orthorhombic Cu3Al in Pmmn, #59, isolated 1.26 nm thick (100) slab, 6-layer slab, cell setting with a shorter than b by r²SCAN (remark: not checked against measurements) -> energy per atom relative to the bulk crystal at 0 K 0.178 eV/atom, energy relative to bulk, normalised to the nominal surface area (T = 0 K) 1.49 J/m2
hexagonal Ti in P6_3/mmc, #194, isolated 3.01 nm thick (0001) slab, 13-layer slab by RPBE on rescaled r2SCAN geometries (remark: not checked against measurements) -> energy per atom relative to the bulk crystal at 0 K 0.131 eV/atom, energy relative to bulk, normalised to the nominal surface area (T = 0 K) 1.79 J/m2